## triclinic C10H6Cl6N2O2 (P-1, no. 2)
r2SCAN+D3(BJ) results
electron effective mass: 1.35 m_e

## orthorhombic SnInAu6 (Cmmm, no. 65), +2.25% shear strain between [100] and [010]
PBEsol results
reflectance at 589 nm: 73.72 %
refractive index at 589 nm: 1.891
extinction coefficient at 589 nm: 4.519
extinction coefficient at 193 nm: 1.843

## monoclinic ordered IrNiGe1.5Si0.5 (Pm, no. 6), +1.5% biaxial strain in the (010) plane
PET-MAD-S 1.6 (machine-learned potential) results
energy relative to the unstrained cell: 4.588 meV/atom
mean in-plane stress, positive in tension: 3.472 GPa

## monoclinic Pb2Ga4Ba3 (C2/m, no. 12)
SevenNet-l3i5 (machine-learned potential) results
lowest optical phonon at the zone centre (negative if imaginary): 31.50 cm⁻¹

## BaRu2AsP (I4mm)
HSE06 results
formation energy: -1.0 eV/atom

## Pb3MgS4 (Cmmm)
mBJ results
hole mass (harmonic mean over directions): 0.163 m_e
median energy of the optical transitions: 4.195 eV

## tetragonal Cd2OSe (I-42d, no. 122), at 4 GPa
HSE06 results
lattice constant a: 5.563 Å
lattice constant c: 10.73 Å
density: 6.394 g/cm³
mean distance to the nearest neighbour: 2.293 Å
shortest distance from O to its first shell of neighbours: 2.187 Å
longest distance from O to its first shell of neighbours: 2.187 Å

## cubic Li7Pt (Fm-3m, no. 225), +3% biaxial strain in the (001) plane, other dimensions held
MS-B86bl results
energy relative to the unstrained cell: 3.632 meV/atom
mean in-plane stress, positive in tension: 1.518 GPa